Calculated properties

| formula | symmetry | theory | calculated band gap [eV] |
|---|---|---|---|
| monoclinic CdTh5Se4 | No. 12 | r2SCAN+rVV10 | 0.00 |
| orthorhombic LiAgVO4 | No. 74 | r²SCAN | 0.27 |